First-principles data

DFT (r2SCAN) run on tetragonal GaPt2MgCa in #119 finished: average Bader volume per Ca atom = 13.7 Å3, average Bader volume per Mg atom = 5.7 Å3, average Bader volume per Pt atom = 30.4 Å3, average Bader volume per Ga atom = 16.9 Å3
DFT (r2SCAN) run on hexagonal SnAl5Sr3Ba2 in #187 finished: elastic tensor component C11 = 68.0 GPa, elastic tensor component C12 = 23.5 GPa, elastic tensor component C13 = 18.6 GPa, elastic tensor component C33 = 68.4 GPa, elastic tensor component C44 = 24.6 GPa